Simulation summary

DFT-PBE gives the (111) facet of Cu2O (space group #224) (9.8 Å film) (remark: doubtful: it includes the strain energy of another functional's geometry) a specific surface energy of 0.70 J m⁻².
DFT-PBE gives NaGeNO (space group #29) a theoretical band-gap energy of 3.00 eV.
MACE-MPA-0 (machine-learned potential) predicts that Cu3Ni (space group #221) has an isotropic shear modulus μ (Hill approximation) of 54.20 GPa, an E_VRH of 143.9 GPa, a ΔH_mix from the Fm-3m end members Cu and Ni of 13.12 meV/atom, an isotropic Poisson ratio (VRH) of 0.328, a longitudinal sound speed in the polycrystalline material of 4.891 km/s and a transverse wave speed c_T in a polycrystalline solid of 2.477 km/s.
MACE-MPA-0 (machine-learned potential) gives a neutral Si vacancy (V(Si)) in fluorite-type CoSi2 (space group #225) (24-atom cell, Si-rich) a ΔE_f of 2.23 eV.